1. baddeleyite-type HfO2, titanium-carbon pair (TiHf–CO), charge +1, spin 1/2, on the O site with 3 Hf at a mean 2.08 Å, about C1 symmetry, nucleus: Ti with 1 C at 1.96 Å and 6 O at 1.99 to 2.23 Å, part of the defect, 1.96 Å from the atom with the most spin: PBEsol on HSE06 geometries (remark: transition-metal guests' couplings missed their lab check; this charge is never the stable one; much of the isotropic part may be the PAW potential's error; the orbital term is left out, and may be large) isotropic hyperfine parameter a for ⁴⁷Ti 4.30 MHz